First-principles data

At the PET-OMat-S+D3(BJ) (machine-learned potential) level, orthorhombic Ta2NbVO10 (space group Pmm2, orthorhombic) shows a lowest optical phonon frequency at Γ (imaginary shown as negative) of -430.8 cm^-1.

At the HSE06 level, tetragonal ScGaAl2N4 (space group P-42m, tetragonal) shows a theoretical band-gap energy of 4.35 eV.

According to MACE-MPA-0 (machine-learned potential), trigonal Hf3Zr5N8 (space group P3m1, trigonal) has a modulus of rigidity (Hill average) of 145.7 GPa, an E_Hill of 364.7 GPa, a C11 of 454.1 GPa, a C12 of 135.0 GPa, a C13 of 131.6 GPa and a C33 of 499.7 GPa.

According to PBE, rhombohedral MgInAlO4 (space group R3m, rhombohedral) (uniaxial strain ∥ [1-100]: -1%) has a cell volume per atom of 11.5 A^3/atom.